DFT results

Task: estimate the r2SCAN+rVV10 result for a nickel adatom on osmium (0001).
Answer: shortest distance to an Os atom at the most stable adsorption site 2.38 Å, adatom height at the lowest-energy site, relative to the outermost atom of the clean surface 1.72 Å, net Bader charge at the lowest-energy adsorption site 0.07 e, adatom spin moment magnitude (Hirshfeld) at the preferred adsorption site 0.00 μB and hcp-site energy referenced to the fcc site -0.265 eV

Q: What does ωB97M-V//ωB97X-D3(BJ) give for gaseous PMe2(NEtMe) (name: (ethylmethylamino)dimethylphosphine)?
A: The change in cation energy upon geometry optimization from the neutral structure is -1.04 eV.

Task: estimate the HSE06 (relaxed in HSE06) result for a single H2O inserted into amorphous In-Ga-Zn oxide (1:1:4 cation ratio) as an intact molecule or an OH pair (at a site beside a void where it rests at charge 0 as two hydroxyls, with O bonded to Zn at 2.06 Å, Zn at 2.14 Å, In at 2.20 Å, and O bonded to Zn at 2.06 Å, In at 2.20 Å) (remark: a learned potential made the glass; not checked against measurements, and a related check on crystals missed; one site in one model; includes a lasting rearrangement of the glass).
Answer: total energy of the two-hydroxyl configuration minus that of the molecular configuration -1.32 eV

Q: What does r2SCAN+rVV10//rev-vdW-DF2 give for the reaction NiCl2* → NiCl* + Cl* on Ni/Si-terminated NiSi(111) precovered with 2.6 H per nm² (1.16 nm² cell) (remark: this method puts whole depositions too far uphill; the layer rearranges into a higher form than its reference, and a lower one may exist; it may split as it lands)?
A: The ΔE_rxn (species adsorbed separately) is -0.20 eV.

Task: estimate the LAK on r2SCAN geometries result for a Zn atom (bonded to 5 O at 2.00 to 2.11 Å) in amorphous indium zinc oxide with an atomic In:Zn ratio of 2:1 (defect-free, quenched sample 6) (remark: such values missed their lab check; a learned potential made the glass).
Answer: ⁶⁷Zn C_Q 12.0 MHz

Q: What does r2SCAN give for the H-decorated O vacancy close to the interface of SiO2 on Si(001) (0.3 Å into the Si from interface 1) (remark: one site in one model; its depth differs with its charge; the defect moves or rebonds away from this site; not checked against measurements)?
A: The H passivation (binding) energy vs. interstitial H at 2.3 Å depth in amorphous SiO2, E_C − E_F = 0 in Si, positive if bound is 0.16 eV.

Q: What does r2SCAN+rVV10//rev-vdW-DF2 give for the reaction Ru(CH2CHCHCH2)(PhEt)* → Ru(CH2CHCHCH2)* + PhEt* on Ru(0001) precovered with 7.5 H per nm² (1.59 nm² cell, PhEt: ethylbenzene) (remark: the same calculation in rev-vdW-DF2 missed its lab check on clean surfaces' barriers)?
A: The apparent activation barrier, referenced to the gas-phase reactant is -3.64 eV and the transition-state energy relative to that on the clean surface, both referenced to the gas phase is 0.17 eV.

Q: What does HSE06 give for the S–B complex (S_N–B_Al) in AlN (charge 0, spin 1/2, about Cs symmetry, nucleus: B with 3 N at 1.60 to 1.61 Å, part of the defect and with the most spin) (remark: this charge is never the stable one; in a test radical the isotropic part was over 25% off the all-electron value)?
A: The smallest-magnitude principal value of the ¹¹B hyperfine tensor is 56.2 MHz, the middle ¹¹B hyperfine tensor eigenvalue (ordered by magnitude) is 56.2 MHz, the ¹¹B principal hyperfine component A_zz (largest in magnitude) is 156 MHz and the core polarisation term of the ¹¹B isotropic HFCC is -45.9 MHz.